| formula | symmetry | case | functional | volume [Å³ per atom] |
|---|---|---|---|---|
| Nb7Ni6 | R-3m | - | CHGNet 0.3.0 (machine-learned potential) | 14.7 |
| FeB-type TiSi | Pnma | +0.8% uniaxial strain parallel to [001] | MACE-MPA-0 (machine-learned potential) | 14.8 |